Calculated properties

| Crystal | Functional | Remark | log10(k_f/s⁻¹) at 200 °C | log10(k_f/s⁻¹) at 300 °C | log10(k_f/s⁻¹) at 400 °C |
|---|---|---|---|---|---|
| reaction Rh(EtCp)* → Rh(cyclo[C(CHCH3)CHCHCHCH])* + H* on Rh(100) | harmonic transition-state theory on optB88-vdW//rev-vdW-DF2 | the same calculation in rev-vdW-DF2 missed its lab check on barriers | 5.4 | 6.7 | 7.7 |